Computed values

| Compound | Space group | System | Theory | Remark | Formation energy [eV/atom] |
|---|---|---|---|---|---|
| Hf2SSe3 | P2/m | sheet, 1 layer | MS-PBEl | doubtful: it includes the strain energy of another functional's geometry | -1.4 |
| Os2Mn2V3Ta | I4mm | - | DFT (r2SCAN) | - | -0.2 |
| ZrP2O6F2 | P-3m1 | sheet, thickness 1 layer | r2SCAN-L | doubtful: it includes the strain energy of another functional's geometry | -2.8 |
| AgLa6Mg5 | Cmmm | - | PET-OMAD-S (machine-learned potential) | doubtful: it relaxed to a cell whose proportions differ from the given one's by over 8% | -0.2 |
| PbGe3O8 | P2 | - | SCAN | doubtful: it includes the strain energy of another functional's geometry | -1.6 |
| Y2La2Ge2O | I4/mmm | - | DFT (PBEsol) | - | -1.5 |
| Bi2CuK4Cs | R-3m | - | DFT (r2SCAN) | - | -0.4 |
| Bi4ScSbTe9 | Cm | sheet, thickness 1 layer | rVV10 | - | -0.3 |
| InCdZn2Zr8C4 | Imm2 | - | N12 | doubtful: it includes the strain energy of another functional's geometry | -0.6 |
| Y5Pd4In | P4/mmm | - | hybrid DFT (HSE06) | doubtful: it includes the strain energy of another functional's geometry | -1.0 |
| Mo4Nb | Fmmm | - | hybrid DFT (HSE06) | doubtful: it includes the strain energy of another functional's geometry | 0.0 |
| Ca2LaAg2Ge2 | R-3m | - | vdW-DF3-opt2 | doubtful: it includes the strain energy of another functional's geometry | -0.5 |
| arsenopyrite-type RhP2 | P21/c | - | rSCAN | - | -0.7 |
| SnPbCa2O6 | P2_1/c | - | SevenNet-0+D3(BJ) (machine-learned potential) | - | -2.1 |
| Sc3TaNb2C6 | C2/m | - | rev-vdW-DF2 | doubtful: it includes the strain energy of another functional's geometry | -0.8 |
| Sr2PdAuIn4 | Amm2 | - | r2SCAN+SOC | doubtful: it includes the strain energy of another functional's geometry | -0.7 |
| ZrPbO4 | I41/a | - | r2SCAN-L | doubtful: it includes the strain energy of another functional's geometry | -2.3 |
| Sn4Ag9Au3 | P3m1 | - | DFT (PBEsol) | - | 0.1 |
| Nb2TaSi6 | C222 | - | hybrid DFT (HSE06) | - | -0.6 |
| Al3InGa4P6Sb2 | Pm | - | DFT (r2SCAN) | - | -0.4 |
| ZrVSe4 | P21 | - | DFT (r2SCAN) | doubtful: it includes the strain energy of another functional's geometry | -1.0 |
| AgAu3Sn4Sb4 | P-43m | - | AM05 | - | 0.0 |
| lisiguangite (BiPtCuS3) | - | - | hybrid DFT (HSE06) | - | -0.5 |
| Ir8La4Si7Ge | I-42m | - | DFT (r2SCAN) | - | -1.1 |